DFT results

bare Co(0001) surface relative to amorphous HfO2 with 6.7 OH nm⁻², initial uptake of tetrakis(dimethylamido)hafnium after the inhibitor 3-hexyne (100 Pa; a full layer wherever it stays), precursor at 10 Pa / transition-state theory on r2SCAN+rVV10 (no better than guessing on published processes) (remark: this method missed its lab check on sticking probabilities; first steps on ideal surfaces, not a film's selectivity; one patch of a glass that a learned potential made; this approach missed its lab check on selectivity; uptake on Co(0001) is rough) / log10[uptake rate on Co(0001) / uptake rate on HfO2] at 150 °C: -27.9 / log10[uptake rate on Co(0001) / uptake rate on HfO2] at 250 °C: -24.3 / log10[uptake rate on Co(0001) / uptake rate on HfO2] at 350 °C: -21.9